DFT results

LAK ΔSCF on r²SCAN geometries predicts that an O atom (neighbours Ga at 1.90 Å (which has 5 O), In at 2.03 Å (4 O), In at 2.04 Å (5 O)) in amorphous In-Ga mixed oxide with a molar In-to-Ga ratio of 2:1 (quenched structure 1, no defects) (remark: not checked against measurements; a learned potential made the glass) has an O 1s XPS binding energy shift vs. the mean over O atoms in the defect-free film of -0.06 eV. transition-state theory on r²SCAN+rVV10 (no better than guessing on published processes) predicts that the initial uptake of MoCl5 after the inhibitor dichlorodimethylsilane (100 Pa; a layer with a one-molecule gap in each cell wherever it stays) on bare W(110) vs. a-SiO₂ (4.1 OH/nm²) (at 10 Pa precursor) (remark: this method missed its lab check on sticking probabilities; first steps on ideal surfaces, not a film's selectivity; one patch of a glass that a learned potential made; the slab has a lower form; this approach missed its lab check on selectivity; uptake on SiO2 may be too low; uptake on W(110) may be too high) has a log10 of the ratio of the uptake rate on W(110) to that on SiO₂ at 250 °C of 1.0 and a log10 of the ratio of the uptake rate on W(110) to that on SiO₂ at 400 °C of 1.8. r²SCAN+rVV10 gives a substrate-free HfO₂ film 4 cation layers thick, cut parallel to the (100) plane of the cubic Fm-3m crystal (no adsorbates) (remark: not checked against measurements) an energy of the parent bulk crystal relative to the bulk monoclinic (P21/c) phase of 203.1 meV per cation. r²SCAN + Boltzmann transport with a constant mean free path gives L12 TaIr₃ [Pm3̄m, cubic] (DFT-r2SCAN optimised crystal structure) (remark: not checked against measurements) a three-axis average of the transverse orbital MR at a field-mean free path product of 100 T nm of 0.29 %, a three-axis average of the transverse orbital MR at a field-mean free path product of 1000 T nm of 21 %, an orbital contribution to the longitudinal magnetoresistance at Bλ = 100 T nm, averaged over x, y and z of 0.044 % and an orbital contribution to the longitudinal magnetoresistance at Bλ = 1000 T nm, averaged over x, y and z of 0.85 %. r²SCAN gives tungsten disilicide [I4/mmm, tetragonal] (C11b crystal, stretched in the [100] direction, cell otherwise free to relax) (remark: past the first instability in r2SCAN) a true stress in tension at 15% strain of 40.3 GPa, a true stress in tension at 15.7% strain of 40.4 GPa, a true stress in tension at 16.2% strain of 40.3 GPa, a true stress in tension at 16.9% strain of 39.7 GPa and a true stress in tension at 17.5% strain of 38.2 GPa. HSE06 predicts that an O vacancy in amorphous In-Zn oxide (In:Zn = 5:1) (174-atom sample no. 7) (remark: a learned potential made the glass; not checked against measurements; the RPA puts such levels lower in energy; corrected for the glass's own relaxation) has an energy separation EC − ET for the +2/0 transition between the lowest-energy sites of the two charge states of -0.83 eV. RPBE gives yttrium at the aluminum position (YAl) in L12 scandium trialuminide [Pm3̄m, cubic] (remark: not checked against measurements) an Ω_rel of 21.4 Å³, a lowest (most negative or least positive) strain derivative of the formation energy among defect orientations, (001) biaxial tension of -182 meV/%, an upper bound over defect orientations of the formation energy change per unit tensile biaxial strain in the (001) plane of -169 meV/%, a lowest slope of formation energy vs. tensile strain among defect orientations, uniaxial stress along [100] of -75 meV/% and a rate of change of the formation energy with uniaxial-stress tensile strain along [100], highest value over orientations of -65 meV/%. r²SCAN gives O vacancy decorated with 2 H atoms near the amorphous Al₂O₃/amorphous InGaZn₄O₇ interface (at a depth of 0.4 Å in amorphous Al₂O₃ from interface 2) (remark: one site in one model; a metastable level in HSE06; includes a wider rearrangement of the stack; the same calculation in HSE06 missed its lab check) a +1/0 trap level above the valence band edge of amorphous InGaZn₄O₇ of 0.61 eV.